Computed values

According to PBEsol, ZnSnO3 (zinc tin trioxide) (R32) (under biaxial strain of -2% in the (0001) plane) has an out-of-plane strain normal to (0001) of 1.861 %.
According to PBEsol, Zn2Sn3O8 (P63mc) (under biaxial strain of -2% in the (0001) plane) has an out-of-plane strain normal to (0001) of 2.357 %.
According to PBE, TiTaAl2 (P3m1) (-1.2% biaxial strain in the (0001) plane) has an out-of-plane strain normal to (0001) of 0.679 %.
According to PBEsol, Ga5PAs4 (R3m) (+0.5% biaxial strain in the (0001) plane) has an out-of-plane strain normal to (0001) of -0.231 %.
At the LDA level, MgZn2S3 (P3m1) (under biaxial strain of +3% in the (0001) plane) shows an out-of-plane strain normal to (0001) of -2.039 %.
At the PBE+D3(BJ) level, MgAl2SnO6 (P-3m1) (under biaxial strain of -2% in the (0001) plane) shows an out-of-plane strain normal to (0001) of 2.604 %.
At the r2SCAN level, CuAlTi2O6 (R3) (+2.4% biaxial strain in the (0001) plane) shows an out-of-plane strain normal to (0001) of -1.756 %.
At the PBE level, Ga3AlN3P (P3m1) (-0.75% biaxial strain in the (0001) plane) shows an out-of-plane strain normal to (0001) of 0.344 %.
According to PBEsol, InGaAlN3 (P3m1) (+1.5% biaxial strain in the (0001) plane) has an out-of-plane strain normal to (0001) of -0.853 %.
At the PBE+D3(BJ) level, Mo3ReS8 (P-6m2) (under biaxial strain of -3% in the (0001) plane) shows an out-of-plane strain normal to (0001) of 1.843 %.
At the PBE level, CdZnS2 (P3m1) (under biaxial strain of -1.5% in the (0001) plane) shows an out-of-plane strain normal to (0001) of 1.039 %.
According to LDA, Ti2Nb3N5 (P-6m2) (+0.8% biaxial strain in the (0001) plane) has an out-of-plane strain normal to (0001) of -0.256 %.
At the rev-vdW-DF2 level, GeBi2Sb2Te7 (P-3m1) (under biaxial strain of +1.5% in the (0001) plane) shows an out-of-plane strain normal to (0001) of -1.615 %.
At the PBEsol level, InAsO4 (indium(III) arsenate) (P3121) (under biaxial strain of +1.6% in the (0001) plane) shows an out-of-plane strain normal to (0001) of -0.630 %.
At the PBE+D3(BJ) level, Nb4S3Se5 (P3m1) (+1.5% biaxial strain in the (0001) plane) shows an out-of-plane strain normal to (0001) of -0.596 %.
At the PBE level, Ga5As3Sb2 (R3m) (+0.5% biaxial strain in the (0001) plane) shows an out-of-plane strain normal to (0001) of -0.236 %.